Computed values

Zr2NbMo3 in No. 166 | LDA (VWN)+SOC | density of states within about 0.2 eV of the Fermi energy 0.698 states/eV per atom
Zr2Ir3CuSi4 in No. 115 | LDA | density of states within about 0.2 eV of the Fermi energy 0.429 states/eV per atom
CsCl-type PdAl, +1.6% equibiaxial strain in (001), other strain components zero | MS-PBEl | density of states within about 0.2 eV of the Fermi energy 0.317 states/eV per atom | Fermi-surface average of vF 10.56 10⁵ m/s | total energy per atom referenced to zero strain 7.436 meV per atom | avg. in-plane stress (+ = tension) 5.151 GPa
YCuPb in No. 194 | PBEsol | density of states within about 0.2 eV of the Fermi energy 0.353 states/eV per atom
NbV2Ge in Ama2 | MS1 | density of states within about 0.2 eV of the Fermi energy 1.277 states/eV per atom
A15 Cr3Ir, under 5 GPa pressure | rMS-RPBEl | density of states within about 0.2 eV of the Fermi energy 1.390 states/eV per atom
Ti2Co3Ni2Al3 in No. 99 | PBEsol | density of states within about 0.2 eV of the Fermi energy 0.754 states/eV per atom | spin polarization near EF 3.40 % | maximum local spin moment 0.457 Bohr magnetons
SrCaN4 in No. 5, under 4 GPa pressure | r2SCAN | density of states within about 0.2 eV of the Fermi energy 0.412 states/eV per atom
Pt2NiCu3 in No. 12 | PBEsol | density of states within about 0.2 eV of the Fermi energy 0.603 states/eV per atom | GH 81.01 GPa | modulus of elasticity (Hill average) 216.4 GPa | ν (Hill average) 0.336 | longitudinal wave velocity of the polycrystalline aggregate 4.818 km/s | polycrystalline transverse sound velocity 2.396 km/s
Mo3Al2 in P4/mbm, at 10 GPa | LAK | density of states within about 0.2 eV of the Fermi energy 0.665 states/eV per atom
TaRhCoPt in No. 47 | PBEsol+SOC | density of states within about 0.2 eV of the Fermi energy 0.540 states/eV per atom | maximum local spin moment 0.665 Bohr magnetons | maximum absolute m_orb over all atomic sites 0.018 Bohr magnetons
ZrTiSe3Te in Cm, at 1.5 GPa | HSE06 | density of states within about 0.2 eV of the Fermi energy 0.068 states/eV per atom
Pt8CuAg in No. 83 | PBEsol | density of states within about 0.2 eV of the Fermi energy 1.247 states/eV per atom
Sc5AsS4 in No. 71 | SCAN+rVV10 | density of states within about 0.2 eV of the Fermi energy 0.450 states/eV per atom
Rb2Sc2Bi2S in No. 139 | LDA | density of states within about 0.2 eV of the Fermi energy 0.266 states/eV per atom
Pd5Cu3 in No. 123, using the Au5Cu3 cell parameters | HSEsol | density of states within about 0.2 eV of the Fermi energy 0.426 states/eV per atom
Y2Ni3ZnGe4 in No. 115 | HSE06 | density of states within about 0.2 eV of the Fermi energy 0.272 states/eV per atom
C15 ScIr2 in Fd-3m | r²SCAN+SOC | density of states within about 0.2 eV of the Fermi energy 0.693 states/eV per atom
Y4CoTe3 in No. 65 | r2SCAN | density of states within about 0.2 eV of the Fermi energy 0.453 states/eV per atom
Ru2CuAl in No. 123 | PBEsol+SOC | density of states within about 0.2 eV of the Fermi energy 0.850 states/eV per atom
InCuGa2Te4 in No. 121 | r2SCAN | density of states within about 0.2 eV of the Fermi energy 0.518 states/eV per atom
RuCo3Ni2 in No. 38 | HISS | density of states within about 0.2 eV of the Fermi energy 0.289 states/eV per atom | spin polarization near EF -10.47 % | maximum local spin moment 2.268 Bohr magnetons
Au7Pt in No. 139 | HISS | density of states within about 0.2 eV of the Fermi energy 0.276 states/eV per atom
YTiVIr2 in No. 119, using the YTiNbIr2 cell parameters | PBEsol | density of states within about 0.2 eV of the Fermi energy 0.761 states/eV per atom